- Ir_4 on low-temperature (α) cristobalite SiO2(101), 4.9 F·nm⁻², before reaction with the surface: r2SCAN+rVV10 (remark: this method missed its lab check; rests on an intact structure that is metastable against reacting with the surface; the flat form isn't level) energy of the heaped or upright form less the flat-lying form -1.40 eV
- 6-atom magnesium cluster on the (111) surface of silicon, each top Si atom capped by one H, before reaction with the surface: r2SCAN+rVV10 (remark: this method missed its lab check; a larger cell may hold a lower, longer shape) energy of the heaped or upright form less the flat-lying form -0.12 eV